DFT results

When LuAlO3 perovskite (temperature: 350) is calculated with r²SCAN, the lattice thermal conductivity κ_L in the c direction at 350 K from the phonon BTE with the r2SCAN functional is 9.48 W/(m K).